Calculated properties

| formula | symmetry | case | theory | remark | volume [Å³ per atom] |
|---|---|---|---|---|---|
| CsK3H4O4 | P1 | - | PBEsol | doubtful: it relaxed to a cell whose proportions differ from the given one's by over 8% | 14.5 |
| LaZnSi | P6₃/mmc | - | PBEsol | - | 21.7 |
| HfSn2Se6 | C2/m | - | rVV10 | - | 26.8 |
| PbCd₄Se₅ | Imm2 | - | PBEsol | - | 30.0 |
| Y₃Ru₂In | P4/mmm | biaxially strained by -1% in the (110) plane | r2SCAN | - | 21.7 |
| Zr₂NS | P6₃/mmc | - | r2SCAN | - | 15.0 |
| CdAu₂Sn | Fm3̄m | - | r2SCAN+rVV10 | - | 20.0 |
| LaNbS₄ | C2/c | - | PBEsol | - | 22.6 |